chlorine-on-oxygen substitutional defect in InGaZnO4 (amorphous), at an O site originally bonded to Ga at 1.93 Å, Zn at 1.95 Å, Ga at 1.97 Å | r²SCAN (remark: a learned potential made the glass; not checked against measurements; one site in one model) | reaction energy of filling the O vacancy (negative if favourable) (from ½Cl2, charge 0 when empty and +1 when filled, Fermi level at the conduction band minimum): -2.91 eV | reaction energy of filling the O vacancy (negative if favourable) (from ½Cl2, charge +2 when empty and +1 when filled, Fermi level at the conduction band minimum): -1.44 eV
toluene adsorbed on α-cristobalite SiO2(101) with 4.9 single silanols per nm², coverage 0.61 per nm², intact | r2SCAN+rVV10 (remark: this method missed its lab check) | adsorption energy (negative if bound): -0.65 eV